First-principles data

crystal, symmetry, case, theory, remark, result
amorphous In-Ga-Zn oxide (In:Ga:Zn = 5:1:3), -, "O atom (neighbours Zn at 1.96 Å (which has 4 O), In at 2.17 Å (6 O), In at 2.26 Å (6 O), In at 2.28 Å (6 O)), defect-free, quenched sample 1", HSE06 ΔSCF on r²SCAN geometries, not checked against measurements; a learned potential made the glass, core-level O 1s binding-energy shift (relative to its element's mean in the defect-free film) -0.02 eV
amorphous In-Ga-Zn oxide (In:Ga:Zn = 3:1:1), -, "In atom (neighbours O at 2.09, 2.11, 2.13 and 2.13 Å; nearest metal Ga at 3.39 Å; 2.12 Å from the defect) at an O vacancy (charge +1; the missing O was bonded to 3 In; nearest metals In at 2.1 Å, In at 2.1 Å, In at 2.1 Å, Ga at 3.5 Å and In at 3.8 Å)", LAK on r²SCAN geometries, not checked against measurements; a learned potential made the glass; the isotropic part lacks core polarization; this form is never the stable one in HSE06, isotropic ¹¹⁵In hyperfine coupling 448 MHz; principal ¹¹⁵In hyperfine value (smallest in size) 421 MHz; principal ¹¹⁵In hyperfine value (middle in size) 426 MHz; principal ¹¹⁵In hyperfine value (largest in size) 496 MHz
gaseous TaCl2(OEt)⁺, -, "doublet, cation of: dichloro(ethoxo)tantalum", ωB97X-D3(BJ), -, zero-point energy 1.997 eV
bare (111) face of copper, -, "reaction HfCp2Cl2 → Hf(C5H5)2Cl* + Cl* (HfCp2Cl2 = dichlorobis(cyclopentadienyl)hafnium) at a full inhibitor layer of butanethiol (bound by BuSH → C4H9S* + ½ H2; 6.1 per nm²), less one molecule per cell,, 1.48 nm² surface unit cell", rev-vdW-DF2//r²SCAN+rVV10, "not checked against measurements; a surface atom is drawn up, over an unknown barrier; an unconfirmed saddle; its electronic state is in doubt; the inhibitors move aside, over an unknown barrier", "transition-state energy (relative to the separated reactants) 1.92 eV; activation barrier (from the adsorbed state) 2.45 eV; shift of the transition-state energy by the inhibitor (inhibited less uninhibited surface, each at its best site) 2.14 eV"
Ti_Mo with adjacent adsorbed H in monolayer 2H-MoS2 without substrate, -, -, rev-vdW-DF2, the same atoms are lower as another defect; not checked against measurements, "formation energy when neutral (from hcp Ti, H2 gas and bcc Mo) 0.12 eV"
polar orthorhombic (Pca21) ZrO2 with Si on 6.25% of the cation sites, -, "clamped to the polar phase's (001) plane at +1% biaxial strain, in its own lowest orientation, one quasi-random Zr30Si2O64 cell", r²SCAN+rVV10, not checked against measurements; the best-oriented polar phase is strongly distorted, energy relative to the monoclinic film 30.9 meV per formula unit
F_i in a-Ga-Zn-O (Ga:Zn = 1:5), -, "site of a threefold-coordinated fluoride anion at charge -1, F bound to Ga at 1.99 Å and Zn at 2.05 and 2.27 Å, EF at the bottom of the conduction band, with respect to ½F2", r²SCAN, a learned potential made the glass; not checked against measurements; one site in one model, formation energy (charge -1) -3.49 eV
zincblende gallium(III) arsenide, F-43m, "H_i–H_i, charge 0, Cs but nearly D2d symmetry, atom: the other of the defect's two H, with 1 H as neighbours", r²SCAN, -, "on-site force constant (stiffest axis, with all other atoms held) 32.3 eV/Å²; on-site force constant (middle axis, with all other atoms held) 1.48 eV/Å²; on-site force constant (softest axis, with all other atoms held) 0.53 eV/Å²; harmonic zero-point energy with H less that with D 57 meV"
gaseous Al(CF3), -, name: (trifluoromethyl)aluminium, ωB97M-V without VV10//ωB97X-D3(BJ), -, dipole moment 2.85 D
"a rearranged form of bare monoclinic HfO2(001), after replacing 5.7 O per nm² by 2 Br each", -, 1.05 nm² cell, r²SCAN+rVV10, "a rebuilt layer, which a real surface needn't reach", mean Bader charge before the modification (surface Hf bonded to 2 Br of the added atoms) 2.65 e; mean Bader charge after the modification (surface Hf bonded to 2 Br of the added atoms) 2.60 e; mean length of the intact back bonds to O before the modification (surface Hf bonded to 2 Br of the added atoms) 2.152 Å; mean length of the intact back bonds to O after the modification (surface Hf bonded to 2 Br of the added atoms) 2.087 Å
amorphous In-Ga-Zn-O (In:Ga:Zn = 4:2:3), -, "Zn atom (bonded to 4 O; 3.20 Å from the defect) at an O vacancy (charge 0; the missing O was bonded to 1 In and 2 Ga; nearest metals Ga at 1.5 Å, In at 1.7 Å, Ga at 2.9 Å, In at 3.0 Å and Zn at 3.2 Å)", LAK on r²SCAN geometries, such values missed their lab check; a learned potential made the glass, quadrupole coupling C_Q of ⁶⁷Zn 20.4 MHz
the gas-phase ion-pair formation e⁻ + MnCl(CO)3 → MnCl(CO)2⁻ + CO⁺ + e⁻, -, -, ωB97M-V//ωB97X-D3(BJ), not checked against measurements; the double hybrid and the other functionals disagree; a ground state's spin is unsure; spin-contaminated, thermochemical threshold energy at 0 K 13.22 eV
"a-Si2N2O with NH2, OH and NH surface densities of 1.7, 3.4 and 3.4 nm⁻²", -, "reaction N-H* + Si2H6 → N-SiH2(SiH3)* + H2, 1.18 nm² surface unit cell", rev-vdW-DF2//r²SCAN+rVV10, r2SCAN+rVV10 missed its lab check on barriers; its edge-sharing tetrahedra may be unusually reactive; one patch of a glass that a learned potential made; the slab has a lower form, activation barrier (from the adsorbed state) 1.48 eV; transition-state energy (relative to the separated reactants) 1.06 eV
clean GaN(10-10), -, "reaction N2H4(g) → NH2* + NH2* (dissociative adsorption; NH2 goes to the Ga atom and NH2 to the N atom) at two top atoms that surface each other across a trough (bare Ga and bare N), 1.32 nm² cell", RPBE//r²SCAN+rVV10, not checked against measurements, adsorption energy before reaction (negative if bound) -1.23 eV; reaction energy (from the separated reactants to the product) -0.87 eV
Ta-site Ru in amorphous Ta2N, -, "mean across local environments, one per site", RPBE on r²SCAN geometries, not checked against measurements; a learned potential made the glass; sites were chosen for an easy hop of the host's atom, barrier to hop into a neighbouring Ta vacancy 0.40 eV
O vacancy in the near-interface region of amorphous Al2O3 on (001)-oriented bixbyite In2O3, -, "0.0 Å into the amorphous Al2O3 from interface 2, total charge 0, reaction: the O vacancy + H2 → 2 H on its cations", r²SCAN+rVV10, one path at one site in one model; not checked against measurements, energy of the initial state relative to the neutral site alone and H2 in the gas 1.03 eV; energy of the transition state relative to the neutral site alone and H2 in the gas 1.33 eV; energy of the final state relative to the neutral site alone and H2 in the gas 0.66 eV
hydroxylated bixbyite In2O3(111) surface with 3.4 bridging OH groups per nm², -, "surface In atom (bonded to 5 O; 1.5 Å below the adsorbate-free surface's top heavy atom) beside the adsorbed product of the step OH* + aniline → NHPh* + H2O, adsorbed at a surface density of 0.56 × 10¹⁴ per cm²", PBEsol ΔSCF on r²SCAN+rVV10 geometries, the product may have lower forms, core-level In 3d5/2 binding-energy shift (relative to the substrate's own line) 0.25 eV
gaseous ReF3, -, -, PBE0-D3(BJ), -, Re-F distance (centre to ligand) 1.811 Å; intrinsic atomic orbital charge on the central Re 1.31 e; Bader charge on the central Re 1.81 e
bare anatase TiO2(001), -, "etch step CH3Cl(g) → CH3 (on 1 O) + Cl (on 1 Ti) (CH3Cl breaking its C-Cl bond), 1.28 nm² cell", ωB97M-V//r²SCAN+rVV10, not checked against measurements, activation barrier (from the adsorbed state) 0.99 eV; transition-state energy (relative to the separated reactants) 0.40 eV; reverse barrier 1.85 eV
pair of neutral In and Lu atoms in vacuum, -, "state: lowest found, energy reference: free atoms", scalar-relativistic PBE0, not checked against measurements, interaction energy (2.6 Å apart) -1.195 eV
Au2InGa2, P63/mmc, -, r²SCAN, not checked against measurements, share of the projected density of states at the Fermi level (Ga p orbitals) 45 %
bare C54-TiSi2(001), -, "surface Ti atom (bonded to H and 8 Si; level with the adsorbate-free surface's top heavy atom) beside reacted Ta(NtBu)(NEt2)3 (split into C12H29N3Ta (on Si and Ti) and C4H10N (on Si and Ti)), coverage 0.64 per nm²", RPBE ΔSCF on r²SCAN+rVV10 geometries, "its lab check passed, but had no case like this; the thin slab distorts; the surface is metastable, as it has a lower form; other products may be lower", core-level Ti 2p3/2 binding-energy shift (relative to the substrate's own line) 0.41 eV
an isolated pair of neutral Co and Se atoms, -, "lowest electronic state found, spin-unrestricted", scalar-relativistic r²SCAN, -, net number of unpaired spins (1.2 Å apart) 3; net number of unpaired spins (1.3 Å apart) 1; net number of unpaired spins (1.4 Å apart) 3; net number of unpaired spins (1.5 Å apart) 3; net number of unpaired spins (1.6 Å apart) 3; net number of unpaired spins (1.8 Å apart) 3
clean AlN(10-10), -, "reaction NH3(g) → NH2* + H* (dissociative adsorption; NH2 goes to the Al atom and H to the N atom) at two bonded surface atoms (bare Al and bare N), 1.23 nm² cell", r²SCAN+rVV10, -, N-Al distance at the transition state (a bond that the reaction forms) 1.92 Å; H-N distance at the transition state (a bond that the reaction forms) 1.42 Å; N-H distance at the transition state (a bond that the reaction breaks) 1.27 Å; lower bound on the transition state's imaginary frequency 1312 cm-1